With rev-vdW-DF2, we obtain for adsorbed SiH₃SiHSiH₃ on Co/Si-terminated CoSi₂(110) (remark: an adsorbate has partly split; some starts fell apart, so it may be short-lived) a minimum bond length from adsorbed-species silicon to surface cobalt of 2.25 Å, a d_min(Si_ads-Si_surf) of 2.36 Å, a minimum bond length from adsorbed-species hydrogen to surface silicon of 1.77 Å, a minimum bond length from adsorbed-species hydrogen to surface cobalt of 1.53 Å, a longest Si-H bond length in the adsorbate of 1.88 Å and a maximum Si-Si bond length within the adsorbate of 2.93 Å.
With vdW-DF2, we obtain for SiH2(NHtBu)2 adsorbed on bare Co(0001) (coverage 0.68 per nm², intact) (remark: at best metastable, as a reacted form is lower in r2SCAN+rVV10) a min. d(Si–Co), adsorbate Si to surface Co of 2.34 Å.
Calculations on adsorbed SiF₂ on Co/Si-terminated CoSi(100) with rev-vdW-DF2 yield a minimum bond length from adsorbed-species silicon to surface cobalt of 2.10 Å, a d_min(Si_ads-Si_surf) of 2.90 Å and an adsorbate F–Si bond length of 1.60 Å.